| formula | symmetry | system | theory | remark | result |
|---|---|---|---|---|---|
| Au5Sn4 | I4/m | - | PBEsol | - | atomic volume 23.5 Å^3/atom |
| InPd4Sc2Zn | R-3m | - | PBEsol | - | mean density of states in a window of roughly ±0.4 eV centred on EF 0.540 states/eV per atom |
| MoV | Fd-3m | point defect v_{Mo}⁰, 32-atom cell, V-rich | HSE06 | doubtful: it includes the strain energy of another functional's geometry | defect formation enthalpy ΔHf 3.82 eV |
| Cu2FeRh | I-4m2 | (100) surface plane, 7.3 Å film | HSE06 | - | mean density of states in a window of roughly ±0.2 eV centred on EF 0.259 states/eV per atom; degree of spin polarisation around EF -32.01 %; largest local spin magnetic moment μ_spin 3.582 Bohr magnetons |
| PdAu2Zn2 | R-3m | - | r2SCAN | - | lattice constant a 4.309 Å; lattice constant c 14.42 Å |
| TaCoTe2 | P21/c | - | PET-OMat-S (machine-learned potential) | doubtful: it includes the strain energy of another functional's geometry | heat of formation -0.32 eV/atom |
| P2PdS6 | C2 | - | r2SCAN+D3(BJ) | doubtful | hole conductivity effective mass (directional harmonic mean) 0.956 m0 |
| SbTeY2 | R-3m | (11-20) surface plane, 8.6 Å film | r2SCAN | - | workfunction 3.37 eV |
| GeLaRu2Si | I4mm | (100) surface plane, 8.5 Å film | r2SCAN+SOC | - | mean density of states in a window of roughly ±0.2 eV centred on EF 0.766 states/eV per atom |
| BaO7Te2Zn | Ama2 | point defect Sb_{Te} (6-fold site), 1 in 8 | r2SCAN | doubtful: the moment doesn't fit the electron count, so bands are partly filled on this k-mesh | calculated largest energy gap near the Fermi level 2.591 eV; calculated occupied-unoccupied gap 0.000 eV |
| chalcopyrite silver thioaluminate | - | point defect Sc_{Ag}, 1 in 8 | SevenNet-0 (machine-learned potential) | - | substitution energy -2.34 eV |
| Ag3KNa2P2 | R-3m | point defect Na_{K}⁰, 32-atom cell, from the pure elements | r2SCAN+D3(BJ) | doubtful: it includes the strain energy of another functional's geometry | defect formation enthalpy ΔHf 0.59 eV |